- AgFeF5 (space group P-1): r2SCAN+U net magnetic moment μ 0.00 μ_B/atom